Computed values

We ran r2SCAN on a (111) slab of cobalt monoboride (space group Cmcm) and found that its surface energy is 2.19 J/m2.
We ran r2SCAN on a (331) slab of L21 PbMnRh2 and found that its surface energy is 1.37 J/m2.
When a (201) slab of C3F4 (space group Pbcn) is calculated with r²SCAN+rVV10, the surface energy is 0.14 J/m2.
We ran r2SCAN on a (001) slab of AlInBeSiP4 (space group I-4) (remark: may be polar) and found that its surface energy is 1.24 J/m2.